[LDA] ReS4W in Pm, monoclinic (remark: doubtful: it includes the strain energy of another functional's geometry): E_f = -0.78 eV/atom
[rev-vdW-DF2] Sn2SeTe3 in P-6m2: E_f = -0.07 eV/atom
[rev-vdW-DF2] GeIn2S2Te2 in R3m, rhombohedral: E_f = -0.16 eV/atom
[PBEsol] Ba2BiTaSe6 in Fm-3m: E_f = -0.99 eV/atom
[MACE-MPA-0 (machine-learned potential)] MgB2Si2 in Pnnm: E_f = 0.11 eV/atom
[PBE] FeNbP in Pnma, orthorhombic: E_f = -0.89 eV/atom
[SevenNet-0 (machine-learned potential)] ordered Sn1.5Ge1.5N4 in R-3m, rhombohedral: E_f = 0.10 eV/atom
[r2SCAN] SrVAs2 in P21/c: E_f = -0.81 eV/atom
[vdW-DF-cx] Bi2RuAlO6 in P4/mmm: E_f = -1.66 eV/atom
[PET-OMat-S (machine-learned potential)] NiTi in P4/mmm, tetragonal: E_f = -0.36 eV/atom; vs measured: NiTi (phase not stated): formation enthalpy -67.8 kJ/mol, or -0.351 eV/atom
[LDA] Cu2Zn3O5 in R3m (remark: doubtful): E_f = -1.27 eV/atom
[PBEsol] GeSbScSe4 in Cmme, orthorhombic (remark: doubtful: it includes the strain energy of another functional's geometry): E_f = -0.65 eV/atom
[LDA] LaLiO6Ti2 in Pmm2, orthorhombic: E_f = -3.46 eV/atom
[PBEsol] LiS2Ta in P6_3/mmc, hexagonal (remark: doubtful: it includes the strain energy of another functional's geometry): E_f = -1.12 eV/atom
[MACE-MPA-0 (machine-learned potential)] C3NTi4 in R-3m, rhombohedral: E_f = -1.12 eV/atom
[LDA] 3C-SiC in F-43m: E_f = -0.26 eV/atom; vs measured: formation enthalpy -65.3 kJ/mol (β, cubic, 298 K)